Computed values

Mo2VSe6 [Cm], neutral Mo monovacancy (site 2 of 2), periodic cell with 27 atoms by r2SCAN+rVV10 → mean outward relaxation of the nearest neighbours around the defect -0.114 angstrom, largest displacement magnitude among host-lattice atoms 0.450 angstrom
Y3RhZn2 [P4/mmm], neutral Zn antisite on the Y site (14-fold site), periodic cell with 24 atoms by r2SCAN → mean outward relaxation of the nearest neighbours around the defect -0.121 angstrom, largest displacement magnitude among host-lattice atoms 0.370 angstrom
GaAl5P3As3 [Pmm2], neutral P monovacancy (site 3 of 3), periodic cell with 24 atoms by r2SCAN → mean outward relaxation of the nearest neighbours around the defect -0.089 angstrom, largest displacement magnitude among host-lattice atoms 0.965 angstrom
K2Ca2PAs [P4mm], neutral Ca monovacancy, periodic cell with 24 atoms by r2SCAN → mean outward relaxation of the nearest neighbours around the defect 0.172 angstrom, largest displacement magnitude among host-lattice atoms 0.517 angstrom
HfTi3P2 [I4mm], neutral P vacancy (next to 4 Hf and 5 Ti), 30-atom cell by r2SCAN → mean outward relaxation of the nearest neighbours around the defect 0.028 angstrom, largest displacement magnitude among host-lattice atoms 0.044 angstrom
Ta2WMoN4 [P2/m], neutral Ta monovacancy (site 2 of 2), periodic cell with 32 atoms by r2SCAN → mean outward relaxation of the nearest neighbours around the defect 0.026 angstrom, largest displacement magnitude among host-lattice atoms 0.096 angstrom
Ag7Cu2 [C2/m], neutral Cu antisite on the Ag site (site 2 of 4), periodic cell with 36 atoms by r2SCAN → mean outward relaxation of the nearest neighbours around the defect -0.042 angstrom, largest displacement magnitude among host-lattice atoms 0.095 angstrom
Mg3Y3AgCuZn [P-6], neutral Cu antisite on the Mg site, periodic cell with 27 atoms by r2SCAN → mean outward relaxation of the nearest neighbours around the defect -0.071 angstrom, largest displacement magnitude among host-lattice atoms 0.161 angstrom